Computed values

Within MACE-MPA-0 (machine-learned potential), Rh$_2$ZnGe [No. 123] is found to have an average volume per atom of 13.9 A^3/atom.